At the PET-OMat-S (machine-learned potential) level, Li4AsP3Se8 (#8) shows a K0 of 18 GPa.